DFT results

| compound | space group | functional | net magnetization [μ_B/atom] |
|---|---|---|---|
| silica | Ibam | DFT-r2SCAN | 0.00 |
| Fe3As | Cmcm | DFT-r2SCAN | 2.00 |
| Al3Ti8O16 | P-4m2 | DFT-r2SCAN | 0.11 |
| Lu5Sn3O | P63/mcm | r2SCAN+rVV10 | 0.00 |